DFT results

According to r2SCAN ΔSCF on r2SCAN+rVV10 geometries, a surface Hf atom (bonded to 6 O, and to N of the adsorbate; 1.8 Å below the adsorbate-free surface's top heavy atom) beside intact adsorbed HNEtMe on hydroxylated (-111) surface of monoclinic HfO$_{2}$ with 2.3 terminal and 2.3 bridging OH groups per nm² (θ = 0.76 nm⁻²) (remark: its lab check passed, but had no case like this; its calibration, in a metal, may not carry over; less sure for a transition metal in a compound) has a Hf 4f7/2 binding energy (referenced to the vacuum level of the adsorbate-free surface, calibrated to one measured line) of 21.47 eV.